At the rev-vdW-DF2 level, Mo(HBr)(NH2)Br3 adsorbed on Mo/N-terminated β-Mo2N(001) (remark: some starts fell apart, so it may be short-lived) shows a N-H bond length of the adsorbed species of 1.03 angstrom.